First-principles data

| formula | space group | system | theory | remark | work function Φ [eV] | measured |
|---|---|---|---|---|---|---|
| ZnPS3 | - | Ag substituting for Zn in a sheet, 1 in 6 | DFT-LDA | - | 6.03 | - |
| potassium hexabromoosmate (K2OsBr6) | C2/m, monoclinic | (110) slab, d_slab = 11.7 Å | DFT (PBEsol) | - | 5.20 | - |
| MnRh2Al3 | P4/mmm | (101) surface, 11.2 Å film | HSEsol | doubtful | 3.98 | - |
| Sn2InCu(110) | P4/mmm, tetragonal | d_slab = 6.8 Å | r2SCAN meta-GGA | - | 4.28 | - |
| InRh8(110) | I4/mmm, tetragonal | d_slab = 11.5 Å | DFT-LDA | - | 5.22 | - |
| GaCoTi2(110) | P4/mmm, tetragonal | d_slab = 9.8 Å | v2-sregTM | - | 4.24 | - |
| ScPt2In | - | (110) film, about 9 Å thick, with Al for the outermost In | HSE06 hybrid DFT | - | 4.15 | - |
| CuLaCa2(110) | P4mm, tetragonal | d_slab = 7.6 Å | vdW-DF3-opt1 | - | 3.00 | - |
| PdMg3(11-20) | P63/mmc, hexagonal | d_slab = 11.5 Å | DFT-LDA | - | 3.99 | - |
| AgAl8 | I4/mmm | (001) surface, 8.0 Å film | TM | - | 4.44 | - |
| IrHf2(001) | I4/mmm, tetragonal | d_slab = 5.2 Å | MVS | doubtful | 3.66 | - |
| Ca2YAu3 | Cmmm | (010) surface, 7.6 Å film | DFT (PBEsol) | - | 2.95 | - |
| CuNiRu2(110) | P4/mmm, tetragonal | d_slab = 7.2 Å | HSE06 hybrid DFT | - | 4.70 | - |
| Sn3Y5(101) | I4/mcm, tetragonal | d_slab = 8.1 Å | DFT-LDA | - | 3.59 | - |
| Rh5Hf4Sc(110) | P4/mmm, tetragonal | d_slab = 4.6 Å | HISS | - | 3.90 | - |
| In2Hf | - | film, in (001) orientation,, ≈13 Å thick, In → Al substitution at the outermost In sites | rev-vdW-DF2 | - | 4.15 | - |
| Cu7Ni3(100) | C2/m, monoclinic | d_slab = 12.4 Å | r²SCAN+rVV10 | - | 4.42 | - |
| Ga3NiIr2Ti3(10-10) | P-62m, hexagonal | d_slab = 12.3 Å | r²SCAN+rVV10 | - | 4.42 | - |
| Cu2NiPd3(110) | P4/mmm, tetragonal | d_slab = 6.2 Å | DFT (PBEsol) | - | 5.10 | - |
| PtTa8(100) | I4/mmm, tetragonal | d_slab = 14.4 Å | r2SCAN meta-GGA | - | 3.96 | - |
| CrIrCo2 | Cmcm | (001) surface, 6.0 Å film | r2SCAN meta-GGA | doubtful | 5.02 | - |
| ZnRu4V3(11-20) | R-3m, rhombohedral | d_slab = 4.2 Å | HSE06 hybrid DFT | - | 4.73 | - |
| rubidium (Rb) | I4/mmm, tetragonal | (001) slab, d_slab = 5.3 Å | r²SCAN+SOC | - | 1.93 | Rb (A2 (bcc), Im-3m): work function = 2.13 eV (thermionic emission) |
| Pt5Rh2(001) | C2/m, monoclinic | d_slab = 18.2 Å | DFT (PBEsol) | - | 5.36 | - |
| NiScC2 | - | film, in (100) orientation,, ≈8 Å thick, Ni → Fe substitution at the outermost Ni sites | HISS | doubtful | 3.67 | - |
| CrNa3O4 | - | film, in (100) orientation,, around 10 Å in thickness, indices relative to the ordered structure's axes, outermost O exchanged for S | DFT (PBEsol) | - | 4.34 | - |
| Zr3S2Se4 | - | Se-site Bi (Bi_{Se}) (site 1 of 2) in a sheet, site fraction 1/12 | r2SCAN meta-GGA | doubtful | 5.48 | - |
| BiIrO4(001) | P21/c, monoclinic | d_slab = 7.3 Å | vdW-DF-cx | - | 5.19 | - |
| manganese disulfide (MnS2) | R-3m, rhombohedral | 2D form, layer number N = 1 | rVV10+SOC | - | 5.86 | - |
| WTaSe4 | Pmma, orthorhombic | 2D form, 2-layer | r2SCAN meta-GGA | - | 5.48 | - |
| GaPtCoMn | - | film, in (110) orientation,, ≈8 Å thick, Co → Ir substitution at the outermost Co sites | SOGGA | - | 4.90 | - |
| In4Cu2Au | - | film, in (100) orientation,, around 11 Å in thickness, indices relative to the ordered structure's axes, outermost In exchanged for Cd | HSE06 hybrid DFT | - | 3.88 | - |